tetragonal ZrNi2Si2 (I4/mmm), +2.25% shear deformation between [100] and [001] / DFT (LDA) / average DOS within approximately ±0.2 eV of the Fermi level 0.582 states/eV per atom
hexagonal V4ZnAlC2 (P-6m2), +1% axial strain in the [1-100] direction / DFT-PBEsol / average DOS within approximately ±0.2 eV of the Fermi level 0.556 states/eV per atom / E_strained − E_unstrained 1.087 meV per atom / stress along the uniaxial loading direction (positive for tension) 3.075 GPa
orthorhombic HfZr2PtAu2Al3 (Amm2) / optB88-vdW / average DOS within approximately ±0.2 eV of the Fermi level 0.391 states/eV per atom
orthorhombic GaB2As2Sb (Imm2), +0.5% isotropic strain within the (100) plane / DFT (r2SCAN) / average DOS within approximately ±0.2 eV of the Fermi level 0.086 states/eV per atom / E_strained − E_unstrained 0.641 meV per atom / avg. in-plane stress (+ = tension) 1.081 GPa
trigonal VPtSe2Te2 (P3m1) / TM / average DOS within approximately ±0.2 eV of the Fermi level 0.523 states/eV per atom / electron spin polarization in an energy window around EF 66.02 % / maximum local spin moment 1.625 μB
hexagonal Hf6CoGa2 (P-62m), at 16 gigapascals / rSCAN / average DOS within approximately ±0.2 eV of the Fermi level 0.950 states/eV per atom
tetragonal Fe7Al (I4/mmm), +3.6% isotropic strain within the (001) plane / DFT (LDA) / average DOS within approximately ±0.2 eV of the Fermi level 1.064 states/eV per atom / electron spin polarization in an energy window around EF 35.53 % / maximum local spin moment 2.200 μB / magneto-crystalline anisotropy energy per atom (positive values indicate an easy axis) -0.075 meV per atom / Ku -1.105 MJ/m³ / orbital magnetic moment of the most magnetic element 0.041 μB
Ti4AlC2Te (P-6m2) / DFT (r2SCAN) / average DOS within approximately ±0.2 eV of the Fermi level 0.299 states/eV per atom
rhombohedral Pd2S3 (R-3m), at 4.5 gigapascals / N12 / average DOS within approximately ±0.2 eV of the Fermi level 0.302 states/eV per atom
hexagonal Ta2GaC (P63/mmc), at 15 gigapascals / r2SCAN+SOC / average DOS within approximately ±0.2 eV of the Fermi level 0.344 states/eV per atom
tetragonal PdZn8 (I4/mmm), fixed PdAu8 cell / DFT (r2SCAN) / average DOS within approximately ±0.2 eV of the Fermi level 0.373 states/eV per atom
rhombohedral PbSnZn2Se4 (R3m) / DFT (LDA) / average DOS within approximately ±0.2 eV of the Fermi level 0.072 states/eV per atom
rhombohedral SbGaSeTe2 (R3m) / DFT (LDA) / average DOS within approximately ±0.2 eV of the Fermi level 0.205 states/eV per atom
orthorhombic Pb2HgSeTe2 (Imm2) / LDA (VWN) / average DOS within approximately ±0.2 eV of the Fermi level 0.353 states/eV per atom
tetragonal Hf2NbGe2 (P4/mbm) / revTPSS / average DOS within approximately ±0.2 eV of the Fermi level 0.455 states/eV per atom
Hf2Pt6C (Fm-3m), on the lattice of Hf2Rh6C / hybrid DFT (HSE06) / average DOS within approximately ±0.2 eV of the Fermi level 0.438 states/eV per atom